Calculated properties

Calculations on Pd2Te2SeS (P3m1) (P3m1 order with 25% unlike pairs) with LDA yield a density of states N(E) averaged over approximately E$_{F}$ ± 0.4 eV of 0.451 states/eV per atom and a configurational energy relative to the ordered P3m1 structure containing 50% unlike pairs of 29.28 meV atom⁻¹. Calculations on ZnCoNiO4 (Imma) with r2SCAN yield a density of states N(E) averaged over approximately E$_{F}$ ± 0.4 eV of 0.284 states/eV per atom, an electron spin polarization in an energy window around E$_{F}$ of 83.04 % and a maximum spin magnetic moment on a single atom of 1.025 μ_B. With PBEsol, we obtain for Ta$_{3}$Ti$_{2}$V$_{2}$C$_{7}$ (R-3m, No. 166) ((11-20) plane strained biaxially by +1.5%, remaining dimensions unchanged) a density of states N(E) averaged over approximately E$_{F}$ ± 0.4 eV of 0.368 states/eV per atom, an elastic strain energy of 10.28 meV atom⁻¹ and a half-trace of the in-plane stress tensor (compression negative) of 10.61 GPa. With PBEsol, we obtain for Th3Cd5 (Cmcm) (on the lattice of Th3Tl5) a density of states N(E) averaged over approximately E$_{F}$ ± 0.4 eV of 1.089 states/eV per atom. With r2SCAN, we obtain for CaMn2P2 (P-3m1) (no spin) a density of states N(E) averaged over approximately E$_{F}$ ± 0.4 eV of 1.044 states/eV per atom. With r2SCAN, we obtain for Mo$_{7}$CrN$_{8}$ (Pmm2, No. 25) ((001) in-plane biaxial strain of +2.4%) a density of states N(E) averaged over approximately E$_{F}$ ± 0.4 eV of 0.463 states/eV per atom. Calculations on ZrWO2 (P-6) with revTPSS yield a density of states N(E) averaged over approximately E$_{F}$ ± 0.4 eV of 0.573 states/eV per atom. With WC, we obtain for B2 MgSc (Pm-3m) (started as CsCl type) a density of states N(E) averaged over approximately E$_{F}$ ± 0.4 eV of 1.108 states/eV per atom. With PBE, we obtain for AgPd$_{6}$AuSn$_{4}$ (C2/m, No. 12) ((001) in-plane biaxial strain of +1%) a density of states N(E) averaged over approximately E$_{F}$ ± 0.4 eV of 0.337 states/eV per atom. With rSCAN, we obtain for AuCu5Sn6 (P-3m1) a density of states N(E) averaged over approximately E$_{F}$ ± 0.4 eV of 0.308 states/eV per atom. With PW91, we obtain for AuIn (P3m1, No. 156) ((0001) in-plane biaxial strain of -3%) a density of states N(E) averaged over approximately E$_{F}$ ± 0.4 eV of 0.338 states/eV per atom. With PBEsol, we obtain for Ba$_{2}$Fe$_{4}$P$_{3}$Br$_{3}$ (Amm2, No. 38) (uniaxially strained by -1.5% along [100]) a density of states N(E) averaged over approximately E$_{F}$ ± 0.4 eV of 0.655 states/eV per atom, an electron spin polarization in an energy window around E$_{F}$ of -27.29 %, a maximum spin magnetic moment on a single atom of 2.319 μ_B, an elastic strain energy of 0.888 meV atom⁻¹ and a uniaxial normal stress (compression negative) of -0.793 GPa.